## Sc6PBi5 in C2/m
HSE06 hybrid DFT results
remark: doubtful: it includes the strain energy of another functional's geometry
formation energy: -1.0 eV/atom

## trigonal Ba$_{3}$Nb$_{2}$HfO$_{9}$ in P-3m1, #164
r2SCAN meta-GGA results
volume: 14 Å³/atom

## Re3Ru in Imm2, -3.6% uniaxial strain along [001]
r2SCAN meta-GGA results
volume: 14 Å³/atom

## trigonal Ta$_{3}$Ir$_{3}$Cu$_{4}$ in P3m1, #156
MACE-MPA-0 (machine-learned potential) results
elastic constant C44: 39.89 GPa
Poisson's ratio (Hill average): 0.365
longitudinal speed of sound in a polycrystal: 4.045 km/s
transverse speed of sound in a polycrystal: 1.863 km/s
elastic Debye temperature: 255.3 K